Computed values

Nb4N3 (I4/mmm), F trapped at a vacancy of N, the lowest of the inequivalent N sites, F next to 6 Nb; PBEsol on rescaled r²SCAN geometries (remark: not checked against measurements; the lowest interstitial has a host atom off its site, which may take a high barrier to reach); ZPE-uncorrected E_bind(F_i–vacancy) with attraction taken as positive: 0.97 eV; trapping energy of interstitial fluorine at the vacancy (positive if trapping is favourable, including r2SCAN zero-point energy): 0.97 eV